Simulation summary

BaCuP (P63/mmc), (11-20) surface, 6.3 Å film by PET-OMAD-S (machine-learned potential) → E_surf 0.77 J/m2
(100)-oriented tetragonal KMgBi surface (P4/nmm, no. 129), 12.2 Å thick film by PBEsol → conduction band minimum below the vacuum level 3.19 eV
MgH₂O₂, Cd_Mg defect in a sheet, 1 out of 7 by PBEsol → energy of substitution 3.83 eV
orthorhombic BaSrZrRuO₆ (Pmmm, no. 47) by PBEsol (remark: doubtful: the cell and its end members may not have kept one structure) → energy of mixing ΔE_mix (reference states: Sr₂ZrRuO₆ and Ba₂ZrRuO₆, both in space group P4/mmm) 2.954 meV atom⁻¹